Computed values

HSE06+D3(BJ) predicts that an O vacancy near the interface of amorphous SiO2 on monolayer MoS2 (5.5 Å into the amorphous SiO2 from interface 2, at a site bonded to 2 Si) (remark: one site in one model; a metastable level; not converged with the cell's size; this method missed its lab check) has a Franck–Condon level for the +2 → +1 charge change, measured up from the VBM of monolayer MoS₂ of 1.89 eV, a structural relaxation energy after vertical charging, q = +2 to q = +1 of 1.90 eV and a ΔQ (+2/+1) of 3.9 amu^½ Å.